Computed values

Formula, Case, Functional, Remark, Calculated gap of the thin slab with its surface states (before the step) [eV], Calculated gap of the thin slab with its surface states (at the transition state) [eV], "Calculated gap of the thin slab with its surface states (after the step, with any gaseous product gone) [eV]"
"Si(111), with one H on each top Si atom", "etch step (*Si)GeH2(OH) + H2O(g) → *SiH + GeH2(OH)2(g) (H2O breaking the last Ge-Si back bond), 1.15 nm² cell", r2SCAN+rVV10, "its k-points omit Γ, so the gap may be too wide; the reference surface relaxed to a lower form", 1.43, 1.42, 1.43